Computed values

1. Hf2 S4 Te2 V1 [C2/m, No. 12], isolated sheet, 1 layer: rVV10 net magnetic moment μ 0.17 Bohr magnetons per atom
2. Mn1 Pt1 Te4 [P2/m, No. 10]: PBEsol net magnetic moment μ 0.39 Bohr magnetons per atom
3. manganese selenide [P6_3mc, No. 186]: PBEsol+U (remark: not the ground state) net magnetic moment μ 2.50 Bohr magnetons per atom
4. Ga1 Mn1 Sn1 [I4/mmm, No. 139], (001) facet, 12.2 Å film: r²SCAN net magnetic moment μ 1.21 Bohr magnetons per atom
5. orthorhombic yttrium orthoferrite, (001) facet, 10.3 Å film: HSE06 (remark: doubtful: the run may have ended in a false, metastable or unconverged electronic or spin state) net magnetic moment μ 0.60 Bohr magnetons per atom
6. Pd2 Ti1 Zn3 [P4mm, No. 99], (110) facet, 9.0 Å film: r²SCAN net magnetic moment μ 0.15 Bohr magnetons per atom
7. Hf1 Ir1 Mn3 Ti3 [Pmmm, No. 47]: PBEsol net magnetic moment μ 0.12 Bohr magnetons per atom
8. IrCo2NiGa4 [R-3m], (10-10) surface, 5.9 Å film: r²SCAN net magnetic moment μ 0.37 Bohr magnetons per atom
9. silver nickelate [C2/m, No. 12], (100) facet, 15.6 Å film: PBEsol net magnetic moment μ 0.10 Bohr magnetons per atom
10. Ag2 Cu3, film with its surfaces parallel to the (101) planes, about 8 Å thick, with Ti for the outermost Ag: PBEsol net magnetic moment μ 0.09 Bohr magnetons per atom
11. Mn1 Pt6 Ti5 [Immm, No. 71], (001) facet, 11.8 Å film: r2SCAN+rVV10 (remark: doubtful) net magnetic moment μ 0.56 Bohr magnetons per atom
12. wolframite-type iron(II) molybdate, (001) facet, 7.3 Å film: r²SCAN net magnetic moment μ 0.67 Bohr magnetons per atom
13. Br3 Fr1 Mn1 [P6_3/mmc, No. 194], (10-10) facet, 6.6 Å film: PBEsol (remark: not the ground state) net magnetic moment μ 1.00 Bohr magnetons per atom
14. Co1 Cu2 Ni3 [P3m1, No. 156], (11-20) facet, 3.7 Å film: PBEsol net magnetic moment μ 0.65 Bohr magnetons per atom
15. Li2 O6 Ru1 Sn1 [Pnn2, No. 34], (100) facet, 7.4 Å film: PBEsol net magnetic moment μ 0.12 Bohr magnetons per atom
16. VRuCoGa [P4mm], (110) surface, 8.4 Å film: rev-vdW-DF2 net magnetic moment μ 0.00 Bohr magnetons per atom
17. L12 PtNi3 [Pm-3m, No. 221], (311) facet, 5.4 Å film: PBEsol net magnetic moment μ 0.66 Bohr magnetons per atom
18. MnFe2Ni2 [R-3m], (0001) surface, 12.0 Å film: HSE06 (remark: doubtful: the cells may be in different spin or electronic states, so their differences needn't come from the stated change) net magnetic moment μ 2.37 Bohr magnetons per atom
19. MnRh2Al [Fm-3m]: r²SCAN net magnetic moment μ 1.09 Bohr magnetons per atom
20. Co5 Ge3 [P6_3/mcm, No. 193]: r2SCAN+rVV10 net magnetic moment μ 0.66 Bohr magnetons per atom
21. Mn1 Rb1 Se2 [I-4m2, No. 119]: N12 net magnetic moment μ 1.00 Bohr magnetons per atom
22. UPt [Cmcm], (001) surface, 4.0 Å film: PBEsol+SOC net magnetic moment μ 0.86 Bohr magnetons per atom
23. NbNiSi2 [P4/nmm]: PBEsol net magnetic moment μ 0.05 Bohr magnetons per atom
24. L21 HoAu2In, (110) facet, 4.9 Å film: PBEsol net magnetic moment μ 0.87 Bohr magnetons per atom
25. Co1 Ir2 Ni1, film with its surfaces parallel to the (100) planes, about 7 Å thick, with Pt for the outermost Co: r²SCAN net magnetic moment μ 0.52 Bohr magnetons per atom
26. Ir1 Pt2, film with its surfaces parallel to the (10-10) planes, about 12 Å thick ({211} on the underlying cubic axes), with Ni for the outermost Pt: r²SCAN net magnetic moment μ 0.31 Bohr magnetons per atom
27. Fe4 Rh5 Zn1 [P4/mmm, No. 123], (110) facet, 6.3 Å film: HSE06 net magnetic moment μ 1.85 Bohr magnetons per atom
28. KSmS2 [R-3m], (11-20) surface, 4.1 Å film: HSE06 net magnetic moment μ 1.25 Bohr magnetons per atom
29. Bi1 Ce1 Pt1 [F-43m, No. 216]: r2SCAN+SOC net magnetic moment μ 0.33 Bohr magnetons per atom
30. Al4 Co2 Cu1 Ru1 [I4/mmm, No. 139], (100) facet, 3.9 Å film: r²SCAN net magnetic moment μ 0.39 Bohr magnetons per atom
31. gadolinium niobate [C2/c, No. 15]: r²SCAN net magnetic moment μ 1.17 Bohr magnetons per atom
32. Cu2FeSnS4 [I-42m], (100) surface, 13.5 Å film: HSE03 (remark: not the ground state) net magnetic moment μ 0.50 Bohr magnetons per atom